Q: What does PBEsol + Boltzmann transport with a constant relaxation time give for Ta₃Ni₂Si (Fd3̄m) (after r2SCAN structural relaxation) (remark: the same calculation in r2SCAN missed its lab check on Hall coefficients for a constant mean free path; the mean Hall coefficient's sign depends on the scattering that is assumed)?
A: The ordinary weak-field Hall coefficient at 295 K (negative if electron-like) is 0.881 ×10⁻¹⁰ m³/C.

Task: estimate the r2SCAN result for a Zn atom (bonded to 4 O; 2.54 Å from the defect) at interstitial H (charge -1; as a hydroxyl; nearest metals Zn at 2.5 Å, Zn at 2.5 Å, Zn at 2.6 Å, Zn at 2.6 Å and In at 2.7 Å) in non-crystalline In-Zn oxide of metal composition In:Zn = 1:2 (remark: not checked against measurements; a learned potential made the glass; it may ionize in a larger cell; metals trap two of the electrons, and in HSE06 such forms are almost never as stable as charge +1; without the cell's charged background, about 0.2 eV higher per unit of positive charge; with the core hole its sign may differ).
Answer: initial-state Zn 1s binding-energy shift (relative to its element's mean in the defect-free film) -0.12 eV and initial-state Zn 1s binding-energy shift (relative to the same atom without the defect) 0.21 eV

Task: estimate the one-shot HSE06 on r2SCAN+rVV10 orbitals and geometries result for a free-standing (001) film of 6 cation layers cut from non-polar orthorhombic (Pbcn) HfO2 (indexed on a 4.9 × 5.7 × 5.2 Å cell, with 2 H2O taken up on each face per 28 Å² cell) (remark: not checked against measurements; sensitive to the arrangement of H; the k-mesh can miss a band edge).
Answer: electron affinity (from the bulk band edge, mean of both faces) 1.27 eV

Q: What does RPBE//PBE0-D3(BJ) give for the gas-phase reaction Al(CH3CH2CH2CH2)(CH3)2 → Al(CH3CH2CH2CH2)(CH3) + CH3 (remark: not checked against measurements)?
A: The reaction enthalpy at 298 K is 303.4 kJ/mol.

Task: estimate the r2SCAN+rVV10 result for the reaction Al-O + H2O → Al-OH + H-O of one molecule with one Al-O bond in a-Al₃O₃N (attack at Al bearing 3 O and 1 N, one 1.72 Å bond chosen as representative, leaving O attached to 3 Al with its other bonds 109° and 144° from it) (remark: barely checked against measurements; a learned potential made the glass; other bonds change too; probably about 0.2 eV too low, to judge by coupled cluster on molecules; the search is unsure in glasses with a metal; includes the molecule's move from another atom, where it may react more easily; the attacked bond doesn't fully break).
Answer: activation barrier (from the molecule's lowest state beside the bond) 0.28 eV

Task: estimate the harmonic transition-state theory on RPBE//rev-vdW-DF2 result for the surface reaction CH₃C(CH)CHC(CH₂)CH₃_ads → CH₃C(C)CHC(CH₂)CH₃_ads + H_ads on single-crystal Ru(0001).
Answer: log10 of the forward rate constant in s⁻¹ (200 °C) 11.9, log10 of the forward rate constant in s⁻¹ (300 °C) 12.2, log10 of the forward rate constant in s⁻¹ (400 °C) 12.4 and log10 of the backward rate constant in s⁻¹ (300 °C, per site at unit coverages) 7.8

Task: estimate the harmonic transition-state theory on optB88-vdW//rev-vdW-DF2 result for the fragmentation of surface-bound Ni(CO)₄ into surface-bound Ni(CO)₃ and CO on NiSi(111) with Ni/Si termination and a pre-existing Si adlayer of 5.2 atoms nm⁻² (in-plane cell area 1.16 nm²) (remark: the same calculation in rev-vdW-DF2 missed its lab check on clean surfaces' barriers; the surface itself rearranges; an adsorbed state may be short-lived; the barrier may be far too high, as the top wasn't joined to the reactant; no saddle, as the path falls straight to the products).
Answer: log10 of the forward rate constant in s⁻¹ (200 °C) 12.9, log10 of the forward rate constant in s⁻¹ (300 °C) 13.1 and log10 of the forward rate constant in s⁻¹ (400 °C) 13.1

Q: What does r2SCAN+rVV10 give for a Si atom (bonded to 3 Cl and Si, and to O of the surface) of intact adsorbed Si2Cl6 on pristine am-InGaZnO₄ surface (θ = 0.86 nm⁻²) (remark: one small patch, and a learned potential made the glass; at best metastable, as a reacted form is lower)?
A: The shortest bond length Si-Cl is 2.09 Å, the longest bond length Si-Cl is 2.19 Å, the bond length Si-Si is 2.48 Å, the bond length Si-O (to the surface) is 1.68 Å and the height above the adsorbate-free surface's top heavy atom is 1.3 Å.

Q: What does LAK on r2SCAN geometries give for an O atom (neighbours Ga at 1.83 Å (which has 4 O), Zn at 1.90 Å (3 O), Zn at 2.01 Å (4 O); 2.82 Å from the defect) at an O vacancy (charge 0; the missing O was bonded to 1 Ga and 3 Zn; nearest metals Zn at 1.5 Å, Ga at 1.7 Å, Zn at 2.0 Å, Zn at 3.1 Å and Zn at 3.2 Å) in non-crystalline Ga-Zn oxide of metal composition Ga:Zn = 1:2 (remark: such values missed their lab check; a learned potential made the glass)?
A: The quadrupole coupling C_Q of ¹⁷O is 4.00 MHz and the field-gradient asymmetry η is 0.11.

Q: What does r2SCAN+rVV10//rev-vdW-DF2 give for the reaction 1/2 [NiCl2]2(g) + 8 SiH2Cl2(g) → NiSi2(s) + 6 SiHCl3(g) + 5 H2(g) (remark: this method missed its lab check, putting depositions too far uphill)?
A: The electronic reaction energy is -3.86 eV, the reaction free energy with each gas at 1 bar (200 °C) is -4.70 eV, the reaction free energy with each gas at 1 bar (300 °C) is -4.83 eV and the reaction free energy with each gas at 1 bar (400 °C) is -4.98 eV.

Q: What does PBEsol give for interstitial O at the Σ7 (321)[-111] symmetric tilt grain boundary in CsCl-type NiAl (with 1.09 solute atoms per square nanometre) (remark: not checked against measurements)?
A: The segregation energy from the same sort of site in bulk NiAl (negative if bound) (most stable site) is -1.33 eV.

Q: What does RPBE on r2SCAN geometries give for Ag migration by the vacancy mechanism in Ti2CN (I41/amd) (an ordered alloy, on Ti's site, paired with a vacancy of Ti) (remark: not checked against measurements; activation energies built on it missed their lab check)?
A: The migration barrier (within the (001) plane) is 4.56 eV, the upper bound on the migration barrier (in all three dimensions) is 4.79 eV and the top of the highest hop in which the guest moves (above the lowest guest-vacancy pair) is 3.22 eV.

Q: What does PBEsol (partly with r2SCAN force constants) + T-matrix and Boltzmann transport give for the point defect P_Si in β-Si₃N₄ (charge state -1, off-site P (interstitial–vacancy-like), free-carrier scattering neglected, defect concentration 1×10²⁰ cm⁻³) (remark: the same calculation in r2SCAN missed its lab check on dopants that give free carriers; the defect's scattering is probably a little low; this method makes the pure crystal's conductivity far too high)?
A: The lattice thermal conductivity at 300 K (perpendicular to c) is 69.2 W/(m K) and the lattice thermal conductivity at 300 K (along c) is 139 W/(m K).

Task: estimate the ωB97M-V/SMD//B3LYP-D4 result for the aqueous cleavage of the Si-N bond of Si(NH2)3-NHSiH3 (a cluster model of silicon nitride) by H3PO4 (3 further explicit waters, etchant at 1 mol/L, associative path) (remark: this method missed its lab check).
Answer: electronic energy of the third intermediate relative to the separated reactants (adduct) -123.6 kJ/mol, electronic energy of the fourth transition state relative to the separated reactants (2 H transfers) -97.8 kJ/mol, electronic energy of the fourth intermediate relative to the separated reactants (adduct) -135.3 kJ/mol, electronic energy of the fifth transition state relative to the separated reactants (Si-N breaks) -99.9 kJ/mol and electronic energy of the product complex relative to the separated reactants -181.6 kJ/mol

Q: What does HSE06 at r2SCAN's lattice give for the F_O–B_Si pair in HfSiO₄ (I4₁/amd) (charge 0, Cs symmetry, local vibrational mode: the 2nd highest of 3) (remark: its lab check passed, but had no case like this; may lie within the host's longitudinal optical band)?
A: The harmonic wavenumber is 1156 cm-1.

Task: estimate the ωB97M-V/C-PCM//B3LYP-D4 result for H₃PO₄-assisted hydrolysis of the Si–N bond in the silicon nitride cluster model Si(NH₂)₃-NHSiH₃ in aqueous solution (3 additional explicit water molecules, 1 M etchant, associative mechanism) (remark: this method missed its lab check; in ωB97M-V/SMD it lies below a neighboring minimum, so is no barrier from that side).
Answer: Gibbs energy of the second transition state relative to the separated reactants (H transfer, 25 °C) 25.0 kJ/mol, Gibbs energy of the third transition state relative to the separated reactants (3 H transfers, 25 °C) 22.0 kJ/mol and Gibbs energy of the fourth transition state relative to the separated reactants (H transfer, 25 °C) -29.8 kJ/mol